crystal	space group	case	functional	remark	result
(101) surface of α-cristobalite SiO2 with a single-silanol density of 4.9 nm⁻²	-	P atom (in C4H12N2P; bonded to 2 N, and to O of the surface) of the adsorbed product of the step O-H* + P(NMe2)3 → O-P(NMe2)2* + HNMe2, coverage = 0.61/nm2	HSE06 ΔSCF on r²SCAN+rVV10 geometries	its lab check passed, but had no case like this; the product may have lower forms	binding energy Eb of the phosphorus 2p3/2 level with respect to the vacuum level of the surface without adsorbates (calibrated to one measured line) 137.92 eV
TS-2 of aqueous OH⁻ attack cleaving the Si–Si bond in Si(OH)3-SiH2SiH3, a silicon cluster model	-	3 further explicit waters, etchant at 1 mol/L, associative path; at this point: Si-Si breaks	ωB97M-V/SMD//B3LYP-D4	-	Wiberg bond index of the Si–Si bond to the leaving group 0.43; IAO charge on the central Si atom 1.76 e; leaving-silicon IAO charge -0.25 e
monoclinic O2Zr	P21/c, #14	defect pair of Nb substituting for Zr and C substituting for O, -1 charge state, on the oxygen site with 4 zirconium neighbors between 2.15 and 2.27 Å	r²SCAN	-	mean Bader charge on 2 O atoms at 3.2 Å from the defect centre -1.29 e; mean Bader charge on 2 O atoms at 3.4 Å from the defect centre -1.30 e; Bader effective charge of an individual O atom at a distance of 3.5 Å from the defect center -1.36 e; Bader effective charge of an individual O atom at a distance of 3.7 Å from the defect center -1.36 e; Bader effective charge of an individual O atom at a distance of 4.4 Å from the defect center -1.30 e; Bader effective charge of an individual O atom at a distance of 4.7 Å from the defect center -1.30 e
aq. Cl2 oxidation of In(OH)2(H2O)-PH2 (In-P bond, InP cluster model)	-	3 additional explicit water molecules, 1 M etchant, stepwise oxidation	B3LYP-D4/C-PCM	this method missed its lab check; a lower path may exist; the metal has fewer neighbors than in many solids, so may react far more easily than its film; the metal may hold too few waters; ωB97M-V's barriers on metals are below measured ones	G(top) − G(bottom) at 25 °C for the two points that set the ωB97M-V barrier 6.4 kJ mol⁻¹
formation of W(N(CH3)2)Br4 and SiH3Br from WBr5 and SiH3N(CH3)2 by gas-phase ligand exchange	-	-	ωB97M-V//ωB97X-D3(BJ) (ωB97X-V for some structures)	not checked against measurements; strong spin-orbit coupling is left out	Δ‡H at 298 K (doublet PES, referenced to separated reactants) 1.1 kJ mol⁻¹
monoanion [Zr(C2H3O2)2(OH)3]⁻ in water solution	-	distorted pentagonal bipyramidal, singlet, ligand bound by 4 carboxyl O; ligand, in any protonation state: acetate	B3LYP-D4/C-PCM with no outer waters	-	internuclear distance between the most positively charged H and the O bonded to it 0.968 angstrom; ZPVE 361.0 kJ mol⁻¹; Zr coordination number 7
VN	P-6m2	Mo on V's site	r²SCAN	not checked against measurements	solution energy of Mo relative to bulk Mo and bulk V 1.29 eV
gallium antimonide GaSb	-	Sb on the Ga site, μ_tot(q = +2) = 0 μB, μ_tot(q = +1) = 1 μB	HSE	such values missed their lab check	structural relaxation energy of the q = +2 state from the atomic positions of the q = +1 state 0.09 eV; S (q = +2, from the q = +1 geometry) 6.3; ħΩ (charge +2, +2/+1 configuration coordinate) 13 meV; structural relaxation energy of the q = +1 state from the atomic positions of the q = +2 state 0.09 eV; S (q = +1, from the q = +2 geometry) 6.3; ħΩ (charge +1, +2/+1 configuration coordinate) 13 meV
an adlayer of MeCp on Al-terminated D023-ZrAl3(110)	-	2.45 nm² cell	RPBE//rev-vdW-DF2	not checked against measurements; lies above a mixture of thinner and denser layers in rev-vdW-DF2	E_f per adsorbate at 3.3 nm⁻² (average, referenced to CH4(g) and H2(g)) 7.44 eV
tetragonal Al3Hf intermetallic	I4/mmm, #139	unsupported 1.99-nm-thick nanosheet with (001) faces, made, D022-ordered, 9-monolayer slab, Al termination at both surfaces, T = 300 K, current parallel to [010]	r²SCAN	not checked against measurements	ballistic electrical conductance per unit transverse length 10.9 G₀/nm; specific ballistic conductance Gb/A 0.424 ×10¹⁵ S/m²; ballistic conductance per unit area relative to bulk 0.814; conductivity relative to bulk at the same constant relaxation time 0.616
amorphous In-Ga-Zn-O (In:Ga:Zn = 1:1:2)	-	In atom (neighbours O at 2.06, 2.08, 2.09, 2.19 and 2.41 Å; nearest metal Ga at 2.88 Å), melt-quench model no. 8, without defects	LAK ΔSCF on r²SCAN geometries	not checked against measurements; a learned potential made the glass	In 3d BE shift vs. mean In BE of the defect-free film 0.27 eV
single Ge vacancy in the near-interface region of SiO2 on (001)-oriented Ge	-	Ge region, 7.7 Å from interface no. 1, 4 Ge in the site's first coordination shell, εF at the Ge valence band top, atoms exchanged with elemental Ge	HSE	one site in one model; not checked against measurements	formation energy for a defect charge of -4 5.00 eV